Calculations on the point defect Sn_Pd⁰ (12-fold site) in Ge1 Pd5 Sn1 in #123 (supercell of 28 atoms) with HSE06 hybrid DFT yield a D(E) averaged from about 0.4 eV below to about 0.4 eV above EF of 0.255 states/eV per atom.
Calculations on Mo3 S4 Se4 W1 in #44 with HSE06 hybrid DFT yield a calculated widest DOS gap near the Fermi level EF of 1.474 eV and a calculated energy separation between the highest filled and lowest empty states of 1.474 eV.